DFT results

AlCpCl2 adsorbed on Al-terminated Ni2Al3(10-11)
functional: rev-vdW-DF2
vibrational zero-point energy change accompanying adsorption: -0.02 eV
adsorbate net charge from Bader charge analysis: -1.41 e
Δφ on adsorption at 1.21 nm² per adsorbate: 0.10 eV
wavenumber of the stiffest harmonic adsorbate mode: 3153 1/cm

cyclo[C(CH2CH3)(SiI3)CHCHCHCH] adsorbed on Ni/Si-terminated NiSi(010) (axes b < a < c)
functional: rev-vdW-DF2
vibrational zero-point energy change accompanying adsorption: 0 eV
adsorbate net charge from Bader charge analysis: -1.29 e
Δφ on adsorption at 1.73 nm² per adsorbate: -0.12 eV
wavenumber of the stiffest harmonic adsorbate mode: 3089 1/cm

ZrCpCl3 adsorbed on Al-terminated D023-ZrAl3(110)
functional: rev-vdW-DF2
vibrational zero-point energy change accompanying adsorption: 0.01 eV
adsorbate net charge from Bader charge analysis: -1.14 e
Δφ on adsorption at 1.47 nm² per adsorbate: -0.24 eV
wavenumber of the stiffest harmonic adsorbate mode: 3162 1/cm

Ru(chd)(CO)3 adsorbed on Al/Ru-terminated RuAl(110), chd: 1,3-cyclohexadiene
functional: rev-vdW-DF2
vibrational zero-point energy change accompanying adsorption: -0.05 eV
adsorbate net charge from Bader charge analysis: -2.09 e
Δφ on adsorption at 1.77 nm² per adsorbate: -0.34 eV
wavenumber of the stiffest harmonic adsorbate mode: 3109 1/cm

AlH2(acac) adsorbate on Pt(111), acac: acetylacetonate
functional: rev-vdW-DF2
vibrational zero-point energy change accompanying adsorption: -0.04 eV
adsorbate net charge from Bader charge analysis: 0.08 e
Δφ on adsorption at 1.29 nm² per adsorbate: -0.33 eV
wavenumber of the stiffest harmonic adsorbate mode: 3061 1/cm

adsorbed SiF3CH3 on the silicon-terminated (210) surface of HfSi (indexed with b < c < a)
functional: rev-vdW-DF2
vibrational zero-point energy change accompanying adsorption: 0.01 eV
adsorbate net charge from Bader charge analysis: -0.07 e
Δφ on adsorption at 1.07 nm² per adsorbate: -0.40 eV
wavenumber of the stiffest harmonic adsorbate mode: 3037 1/cm